First-principles data

| crystal | symmetry | system | functional | cell volume per atom [Å³/atom] |
|---|---|---|---|---|
| BaO6SrTeZn | Cm | - | SevenNet-0 (machine-learned potential) | 13.6 |
| Cu2HgGeTe2SSe | Cm | -2.4% uniaxial strain along [001] | GGA-PBEsol | 24.2 |
| ScGaAl2N4 | P3m1 | -1% uniaxial strain along [0001] | r2SCAN+D3(BJ)-ATM | 11.5 |
| RhSi3Sr | I4mm | - | OFR2 | 17.9 |
| Ag5Mg | P-62m | - | r2SCAN+D3(BJ) | 17.0 |
| TiVAlN | P-6m2 | - | GGA-PBEsol | 12.1 |
| AgAlMg2Te4 | I-42m | - | GGA-PBEsol | 31.6 |
| W2Al3 | P4/m | - | LDA | 14.7 |
| Br6CaCdCs2 | Fm-3m | - | HSE | 36.2 |
| Hg3Mg4S6Se | R3m | external pressure of 1 GPa | HSE | 24.1 |
| Br2Cl4Cs2Po | I4/mmm | - | rMS-RPBEl | 44.4 |
| BaCdIn3 | I-4m2 | - | HSE | 29.6 |
| Ba2Br5 | Ibam | - | optPBE-vdW | 33.7 |
| AsOCl (arsenic(III) oxychloride) | P4/nmm | - | HSE06+D3 | 16.0 |
| AlInTe2 | I4/mcm | - | WC | 28.8 |
| AuGaY | P63/mmc | - | HSEsol | 20.3 |